{"compound": "sapphire (Al2O3)", "system": "chlorine–oxygen defect pair (Cl_O–O_i)", "method": "HSE06", "association energy (Cl_O^{+} + O_i^{+} ⇌ (Cl_O-O_i)^{2+}, positive means attraction) [eV]": 0.06, "association energy (Cl_O^{+} + O_i^{0} ⇌ (Cl_O-O_i)^{+}, positive means attraction) [eV]": 0.41, "association energy (Cl_O^{+} + O_i^{2-} ⇌ (Cl_O-O_i)^{-}, positive means attraction) [eV]": 1.27}